RbCuCl2 (space group C2/c) by r2SCAN+rVV10 → density ρ 3.56 g/cm³, energy above the convex hull of competing phases 26 meV/atom, cohesive energy Ec 3.35 eV atom⁻¹
Cs3GdI6 (space group R-3m) by PBE → density ρ 2.94 g/cm³, energy above the convex hull of competing phases 32 meV/atom, cohesive energy Ec 2.90 eV atom⁻¹